rev-vdW-DF2 gives the saddle-point configuration for an inward B hop at the (Al,Rh)-terminated RhAl(110) surface (θ_B = 1.3 atoms/nm², between the lowest energy minima in the depth ranges 0–2.15 Å and 2.15–4.3 Å) a signed vertical distance of B above the clean slab's top atoms of -3.02 Å, a nearest-neighbor B–Rh distance of 1.93 Å, a nearest-neighbor B–Al distance of 2.06 Å and a Bader charge on B of -0.48 e.